First-principles data

r2SCAN+rVV10 run on Nb1 Se1 Te1, nanosheet, parallel bilayer, Se-on-Nb stacking finished: electronic DOS in a window of about ±0.2 eV centered on the Fermi energy = 0.984 states/eV per atom
DFT (PBEsol) run on tetragonal Al6 Ti1 Zr1 (I4mm), m/n superlattice, m = 1, n = 1 finished: electronic DOS in a window of about ±0.4 eV centered on the Fermi energy = 0.322 states/eV per atom
OFR2 run on orthorhombic Co1 Ir1 W2 (Pmma), m/n superlattice, m = 1, n = 1 finished: electronic DOS in a window of about ±0.4 eV centered on the Fermi energy = 0.822 states/eV per atom
revTPSS run on orthorhombic Ca1 Cs1 Mg1 Rb1 Sb2 (Pmm2), m/n superlattice, m = 1, n = 1 finished: conduction-band effective mass = 0.18 m0
SevenNet-0 (machine-learned potential) run on rhombohedral Cu2 Ga1 In1 O4 (R-3m), m/n superlattice, m = 1, n = 1 finished: bulk modulus B_0 = 138 GPa
r2SCAN meta-GGA run on hexagonal C1 N1 Nb1 Sc1 (P-6m2), m/n superlattice, m = 2, n = 2 finished: mass per unit volume = 5.999 g/cm^3, mean nearest-neighbor separation = 2.238 Å, length of lattice vector a = 3.130 Å, length of lattice vector c = 10.70 Å, average distance d_avg from N to the 6 nearest atoms = 2.245 Å, average distance d_avg from C to the 6 nearest atoms = 2.251 Å
r2SCAN meta-GGA run on trigonal C1 Ga2 Ge1 Ti4 (P-3m1), m/n superlattice, m = 1, n = 1 finished: electronic DOS in a window of about ±0.4 eV centered on the Fermi energy = 0.614 states/eV per atom
r2SCAN+rVV10 run on Cl1 Cr1 S1, nanosheet, bilayer, 0° twist, Cl atop Cl (remark: doubtful) finished: EA = 5.6 eV
DFT (PBEsol) run on hexagonal Ag2 Cu1 In4 Ni1 (P-6m2), m/n superlattice, m = 2, n = 2 finished: ΔE_f = 0.1 eV/atom
DFT (PBEsol) run on hexagonal C1 P1 Sn2 Ti4 (P-6m2), m/n superlattice, m = 2, n = 2 finished: ΔE_f = -0.8 eV/atom
HSE06 hybrid DFT run on tetragonal Ni2 Pd1 Pt1 Si2 (P4mm), m/n superlattice, m = 1, n = 1 finished: electronic DOS in a window of about ±0.4 eV centered on the Fermi energy = 0.110 states/eV per atom
r2SCAN meta-GGA run on monoclinic Ir1 Pt1 W2 (P2/m), m/n superlattice, m = 4, n = 4 finished: electronic DOS in a window of about ±0.4 eV centered on the Fermi energy = 0.525 states/eV per atom
r2SCAN+rVV10 run on Hf2CrCd (P4/mmm) finished: volume per atom = 19 Å³/atom
PET-OMAD-S (machine-learned potential) run on tetragonal Cs1 Mg2 Rb1 Sb2 (P4mm) finished: ΔE_f = -0.6 eV/atom
DFT (PBEsol) run on tetragonal Ca1 Nb2 O6 Sr1 (P4/mmm), m/n superlattice, m = 1, n = 1 finished: electronic DOS in a window of about ±0.4 eV centered on the Fermi energy = 0.248 states/eV per atom, Voigt–Reuss–Hill shear modulus = 77.03 GPa, E_Hill = 203.7 GPa, Poisson's ratio (Voigt–Reuss–Hill average) = 0.322, longitudinal wave speed c_L in a polycrystal = 7.435 km/s, v_t (polycrystal) = 3.808 km/s
r2SCAN meta-GGA run on trigonal Al1 Ga1 Rh2 (P-3m1), m/n superlattice, m = 3, n = 3 finished: volume per atom = 13 Å³/atom